DFT results

crystal; symmetry; case; theory; remark; result
monoclinic PtNi3Ge4; Pm, #6; [010] axis strained uniaxially by +1.5%; PBEsol; -; computed E_gap 0.00 eV
Co2WSi3; P-4m2; -; LDA; doubtful: the gap is so narrow that the bands may be crossed or inverted; computed E_g (direct) 0.392 eV
trigonal PdRu6Sn4; P3m1, #156; -; LDA; -; computed E_gap 0.00 eV
PbPtN; P42/mmc; -; PBEsol; -; cell volume per atom 18.9 Å³ per atom
monoclinic C20H14N2S6; P21/c, #14; at 3 GPa; PET-MAD-S 1.6+D3(BJ) (machine-learned potential); -; lowest zone-centre optic mode frequency (negative when imaginary) 45.11 1/cm
tetragonal BaPtN; P42/mmc, #131; -; PET-OMAD-S (machine-learned potential); -; cell volume per atom 20.6 Å³ per atom
Ba5SrLa2In8; I4/mmm; +2% biaxial strain in the (100) plane; PET-OMat-S (machine-learned potential); -; "energy relative to the unstrained structure 5.260 meV atom⁻¹; mean in-plane normal stress in the tension-positive convention 1.144 GPa"
Ca2PtAu; Amm2; +1.2% uniaxial strain along [100]; r²SCAN+SOC; -; "DOS near E_F (about ±0.2 eV) 0.350 states/eV per atom; average electron speed at the Fermi level 6.656 10⁵ m/s; energy relative to the unstrained structure 0.447 meV atom⁻¹; stress along the uniaxial loading direction (positive for tension) 0.616 GPa"
Lu4CSeS; Imma; -; PBEsol; -; "theoretical density 9.225 g/cm³; mean NN distance 2.481 Å; lattice parameter a 7.362 Å; lattice constant b 10.64 Å; unit cell dimension c 7.561 Å; average distance from the Lu site to its first coordination shell 2.585 Å"
tetragonal Rh4Co5; I4/mmm, #139; -; PBEsol; -; cell volume per atom 11.9 Å³ per atom
WMoS3Se; -; sheet; HISS; doubtful; electron affinity 4.25 eV
Ru3PtGa4; R-3m; -; SevenNet-l3i5 (machine-learned potential); -; "C44 27.28 GPa; ν_VRH 0.439; polycrystalline longitudinal sound velocity 4.480 km/s; aggregate shear-wave velocity V_S 1.476 km/s; Θ_D (elastic) 206.4 K"
rhombohedral Mn5CoNi; R3m, #160; (0001) biaxial strain, ε = -2%; MEAM (force field); -; cell volume per atom 11.8 Å³ per atom
tetragonal Li4Sr4Bi3Sb; I4mm, #107; [100] axis strained uniaxially by -0.75%; r2SCAN; -; cell volume per atom 28.9 Å³ per atom
rhombohedral BeZn4S3Se2; R3m, #160; -; LAK; -; average electron effective mass 0.22 m_0
Cu2SnSiP4; I-4; -; PET-OMat-S (machine-learned potential); -; E_form -0.08 eV/atom